When B₂C₂Mg [Pnnm, No. 58] is calculated with the study of doping limits (r2SCAN, against HSE06's band edges), the n-type doping limit below the conduction-band bottom is 0.15 eV, the p-type doping limit above the valence-band top is 0.11 eV and the lower doping limit is 0.11 eV.